Computed values

DSH run on orthorhombic Ba5P4 [Cmce], Si atom occupying a P lattice site (next to 1 P), 1 in 16 (remark: doubtful) finished: computed max. energy gap near E_F = 0.794 eV
r2SCANh run on triclinic Ge2Si [P1] finished: computed max. energy gap near E_F = 0.880 eV, computed gap between the highest occupied and lowest unoccupied levels = 0.880 eV
r2SCAN run on monoclinic Cu2Ag3Co(100) surface [C2/m], 8.2 Å film finished: specific surface energy = 1.30 J/m²
MS-B86bl run on V5Mo4Rh [P4/mmm], (101) surface, 11.9 Å film finished: density of electronic states g(E) within roughly 0.2 eV on either side of the Fermi level = 0.945 states/eV per atom
HSE06 run on tetragonal Bi2CaF8(101) surface [I4/mmm], 10.0 Å film finished: nearest-neighbor distance averaged over all atoms = 2.199 Å, z_max − z_min of the slab's atomic positions = 8.583 Å, shortest interatomic distance d_min = 2.121 Å
SOGGA run on orthorhombic Sr3BaO8 [Immm] finished: conduction-band effective mass = 0.60 mₑ
HSE06 run on monoclinic NbVO4(001) surface [P2/c], 10.0 Å film finished: largest atomic spin magnetic moment = 1.625 μB
PET-OMat-S (machine-learned potential) run on cubic K2OsBr6 (potassium hexabromoosmate(IV)) [Fm-3m], neutral Br-on-Os antisite, 36-atom cell, from the pure elements (remark: doubtful: the cell's symmetry or starting geometry may have kept it from a lower structure) finished: ΔE_f = 2.69 eV
PBEsol run on FeRhPdZn [F-43m], (110) surface, 6.3 Å film finished: specific surface energy = 1.90 J/m²
r2SCAN run on orthorhombic Mo5W3 [Pmm2] finished: lattice parameter a = 3.155 Å, lattice constant b = 4.467 Å, cell length c = 8.934 Å
MEAM (force field) run on monoclinic Co5Cr(010) surface [Cm], 7.4 Å film finished: specific surface energy = 2.00 J/m²
r2SCAN run on orthorhombic AlB2PAs2 [Imm2], neutral P-on-As antisite, 30-atom cell finished: average nearest-neighbor outward relaxation at the defect site = -0.082 Å, maximum displacement of a host atom from its unrelaxed position = 0.083 Å
PBEsol run on CeTeCl, (001) film, about 8 Å thick, with Se for the outermost Te finished: net spin moment = 0.33 μ_B/atom
r2SCAN+rVV10 run on SrMgH4 [Cmc21], (010) surface, 13.3 Å film finished: computed VBM–CBM gap = 3.24 eV
MACE-MPA-0 (machine-learned potential) run on orthorhombic GaAgSr2 [Amm2] (remark: doubtful: it relaxed to a cell whose proportions differ from the given one's by over 8%) finished: mean atomic volume = 31.6 Å³ per atom
HSE06 run on rhombohedral Cu3Pt5 [R-3m] finished: formation enthalpy = -0.22 eV per atom
PBEsol run on Mo3Al8 [C2/m], Zn substituting for Al (site 4 of 4), 1 in 24 finished: density of electronic states g(E) within roughly 0.4 eV on either side of the Fermi level = 0.305 states/eV per atom
PET-OMat-S+D3(BJ) (machine-learned potential) run on triclinic CoY6I10 [P-1], neutral Li in an interstitial position, 34-atom cell, from the pure elements finished: ΔE_f = -0.71 eV
PBEsol run on trigonal WHfN(11-20) surface [P3m1], 6.2 Å film finished: WF = 3.44 eV
PBEsol+DMFT run on TaNb3Fe4Co4Ga4 [P-43m] finished: maximum long-time d-shell magnetic moment in the paramagnetic phase = 0.587 μB, largest instantaneous d-shell magnetic moment = 1.769 μB, quasiparticle mass enhancement factor m*/m_b = 1.869
HSE06 run on Pd4Al7Co [Fd-3m], far pair (remark: doubtful: it includes the strain energy of another functional's geometry) finished: E_int of the pair (< 0 for attraction) = -0.200 eV
PBEsol run on tetragonal Hf5ScSi4 [P4/m], neutral Hf vacancy (6-fold site), 40-atom cell, from the pure elements finished: ΔE_f = 3.80 eV
LDA run on low-temperature orthorhombic sodium cyanide [Pmmn] (remark: doubtful: it includes the strain energy of another functional's geometry) finished: formation enthalpy = -0.16 eV per atom [experiment: NaCN (Fm-3m): formation enthalpy = -87.5 kJ/mol (298 K)]
r2SCAN+rVV10 run on trigonal Zn3NiRh2(10-10) surface [P-3m1], 7.2 Å film finished: density of electronic states g(E) within roughly 0.2 eV on either side of the Fermi level = 0.816 states/eV per atom
SOGGA run on HfZrPd4In2 [P-6m2], (11-20) surface, 11.2 Å film (remark: doubtful: it includes the strain energy of another functional's geometry) finished: specific surface energy = 1.70 J/m²
HSE06 run on ScAlO3 perovskite [Pnma], H substituting for O (site 1 of 2), 1 in 24 finished: lattice parameter a = 5.210 Å, lattice constant b = 7.229 Å, cell length c = 4.924 Å, mean dopant–neighbour distance over the 4 closest atoms = 2.043 Å, ΔV_atom/V_atom = 0.263 %
PBEsol run on tetragonal Rh3YP(100) surface [I4mm], 3.9 Å film finished: specific surface energy = 1.86 J/m²
HSE06 run on W2N3 (ditungsten trinitride), S atom occupying a N lattice site (3-fold site) in a sheet, 1 in 21 (remark: doubtful: the cell isn't fully relaxed) finished: WF = 7.40 eV
HSE06 run on triclinic Ca3Sr2Ba2(001) surface [P-1], 17.4 Å film finished: density of electronic states g(E) within roughly 0.2 eV on either side of the Fermi level = 1.181 states/eV per atom
optB88-vdW run on monoclinic HfIn2Cl2Br4(110) surface [C2/m], 11.7 Å film finished: computed VBM–CBM gap = 2.75 eV
r2SCAN+rVV10 run on monoclinic ZnSr2BaF8 [P2/m], neutral Sr vacancy, 36-atom cell finished: total spin magnetic moment of the cell = 2 μB, largest atomic spin magnetic moment = 0.174 μB
CAM-B3LYP run on alpha-mercuric sulfide, Ge atom occupying a S lattice site, 1 in 12 finished: computed gap between the highest occupied and lowest unoccupied levels = 3.848 eV